compound & space group & theory & remark & energy above the convex hull [meV atom⁻¹] & crystal density [g/cm³] \\
\hline
Ho4TiO4Se4 & C2/m & r²SCAN & 4f levels left out & 0.0 & 7.42 \\